Li3Cl2I (space group I4/mmm), (110) surface, 5.5 Å film by r2SCAN => conduction band minimum below the vacuum level 1.12 eV
AlGaInAs<sub>3</sub> (space group #156), neutral missing As atom (next to 1 Al and 3 Ga), supercell size: 24 atoms, reference: pure elements by rSCAN (remark: doubtful: it includes the strain energy of another functional's geometry) => formation energy 3.52 eV
ZrTiN2 (space group R-3m), V substituting for Ti, 25% V by optB88-vdW => average DOS within approximately ±0.4 eV of the Fermi level 0.395 states/eV per atom, spin polarization near the Fermi level 0.76 %, highest spin magnetic moment among all atomic sites 1.085 μ_B
(001) Pt<sub>2</sub>Ge<sub>3</sub> surface (space group #62), 9.3 Å slab by PBEsol => nearest-neighbor distance averaged over all atoms 2.455 Å, extent of the slab's atomic coordinates along the surface normal 8.209 Å, shortest interatomic distance d<sub>min</sub> 2.415 Å
(010) orthorhombic Ni<sub>2</sub>Ge surface, 3.8 Å slab by SevenNet-l3i5 (machine-learned potential) => surface energy per unit area 1.36 J m-2
Ta<sub>4</sub>CN<sub>3</sub> (space group #42) by PET-MAD-S 1.6 (machine-learned potential) => bulk modulus B<sub>0</sub> 263 GPa
Ni2TlS2 (space group I4/mmm), (101) surface, 10.7 Å film by LDA => work function Φ 4.84 eV
Cu<sub>2</sub>SrSb<sub>2</sub> (space group #129), neutral missing Cu atom (5-fold site), supercell size: 30 atoms, reference: pure elements by PBEsol => formation energy 0.24 eV
H2Al2SO3, neutral Al vacancy (4-fold site) in a sheet, 32-atom cell, from the pure elements by PBEsol => formation energy 6.45 eV
CdHgSe2 (space group Pmn21) by PET-MAD-S 1.6 (machine-learned potential) => atomic volume 29.3 Å³ per atom
Zr<sub>2</sub>BaSrO<sub>6</sub> (space group #123) by PBEsol => atomic volume 14.4 Å³ per atom
Si<sub>2</sub>GeC (space group #115) by MACE-MPA-0 (machine-learned potential) => atomic volume 14.9 Å³ per atom
In5GaTe4Se2, sheet by AM05 => conduction band minimum below the vacuum level 3.82 eV
(110) half-Heusler FeTaSb surface (space group #216), 6.3 Å slab by SCAN (remark: doubtful: it includes the strain energy of another functional's geometry) => surface energy per unit area 2.36 J m-2
NbTaLiNaO<sub>6</sub> (space group #146), Mn replacing Na, substituted fraction x = 1/4 by PBE+U (remark: doubtful: the moment doesn't fit the electron count, so bands are partly filled on this k-mesh) => total spin moment per cell 5.156 μ_B, highest spin magnetic moment among all atomic sites 4.625 μ_B
orthorhombic GeSe, atomically thin sheet, 2L by PBE (remark: doubtful) => directionally averaged hole effective mass (harmonic mean) 0.215 mₑ